DFT results

Within HSE, Zr2VTe4 (C2/m) is found to have a maximum spin magnetic moment on a single atom of 2.483 μ_B.
The (100) surface of BaCaTe4 (P4/nbm) (13.8 Å thin film) was studied in N12 (remark: doubtful: it includes the strain energy of another functional's geometry), where its surface energy σ equals 0.3 J/m^2.
Within mBEEF, In replacing Si in MnFe2Si (Fm-3m) (substitution level 1/8) (remark: doubtful: the run may have ended in a false, metastable or unconverged electronic or spin state) is found to have a mean density of states in a window of roughly ±0.4 eV centred on E_F of 1.034 states/eV per atom, a spin polarization near the Fermi level of -26.34 %, a total magnetization of the cell of 45.75 μ_B and a maximum spin magnetic moment on a single atom of 2.629 μ_B.
A neutral Sc-on-Mg antisite (next to 10 Mg and 2 Sc) in Mg7Sc (I4/mmm) (72-atom cell, Mg-rich) was studied in vdW-DF-cx (remark: doubtful: it includes the strain energy of another functional's geometry), where its formation energy equals 0.4 eV.